First-principles data

Crystal  Case  Method  Remark  Result
Rh(CH2CHCH2)(CO)2* dissociation to Rh(CH2CHCH)(CO)2* + H* on NH/Rh(211) with 7.5 NH species/nm²  1.07 nm² cell  harmonic transition-state theory on r²SCAN+rVV10//rev-vdW-DF2  the same calculation in rev-vdW-DF2 missed its lab check on clean surfaces' barriers; the layer rearranges into a higher form than its reference, and a lower one may exist; the slab's lower magnetic state isn't used; may be too fast, as any rise to the separated fragments isn't counted  base-10 logarithm of the forward reaction rate constant in s⁻¹ at 200 °C 2.3; base-10 logarithm of the forward reaction rate constant in s⁻¹ at 300 °C 4.2; base-10 logarithm of the forward reaction rate constant in s⁻¹ at 400 °C 5.4; log10 γ (reaction probability per gas-phase collision with the surface, no blocking by the layer, 300 °C) 0.0
reaction ScCp3* → ScCp2* + (Cp)* on Al/Sc-terminated Al3Sc(111) precovered with 6.9 H per nm²  2.03 nm² cell  harmonic transition-state theory on optB88-vdW//rev-vdW-DF2  the same calculation in rev-vdW-DF2 missed its lab check on clean surfaces' barriers; the surface itself rearranges; the search may have missed a lower arrangement of the layer; only an estimate, as no saddle converged; may be too fast, as any rise to the separated fragments isn't counted  base-10 logarithm of the forward reaction rate constant in s⁻¹ at 200 °C 10.4; base-10 logarithm of the forward reaction rate constant in s⁻¹ at 300 °C 10.8; base-10 logarithm of the forward reaction rate constant in s⁻¹ at 400 °C 11.0